compound  system  method  remark  onset of the O K-edge absorption (where the cross-section reaches 0.25 Mb) [eV]  centroid of the O K-edge absorption (over 528 to 548 eV) [eV]  peak energy of the O K-edge absorption (1st of 3 peaks) [eV]  peak energy of the O K-edge absorption (2nd of 3 peaks) [eV]  peak energy of the O K-edge absorption (3rd of 3 peaks) [eV]
a-InGaZnO4 (cooling rate 3 K/ps)  O atom (neighbours Ga at 1.87 Å (which has 4 O), Ga at 1.91 Å (5 O), Zn at 2.15 Å (4 O), Zn at 2.24 Å (3 O); 3.17 Å from the defect) at an O vacancy (charge 0; the missing O was bonded to 1 Ga and 3 Zn; nearest metals Ga at 1.6 Å, Zn at 1.8 Å, Zn at 1.8 Å, Zn at 3.1 Å and Ga at 3.4 Å), broadening = 1 eV, energy calibrated to expt. ZnO peak  r²SCAN with a full core hole  such values missed their lab check; a learned potential made the glass  533.02  538.34  535.2  537.6  544.0